rev-vdW-DF2 run on α-cristobalite SiO2(101) with 4.9 single silanols per nm², band of the Si-O stretch of O bonded to B and Si (mixed with the B-O stretch of OH bonded to B and Hf; one mode per cell) at the reacting site after the step B-O-H* + HfCl4 → B-O-HfCl3* + HCl (earlier: BCl3 binds at O-H and loses Cl as HCl, then H2O replaces the grafted group's Cl with OH, releasing HCl (twice)), 1.6 nm² cell (remark: not checked against measurements; the product may have lower forms) finished: infrared band strength per cell for out-of-plane polarisation = 0.0 km/mol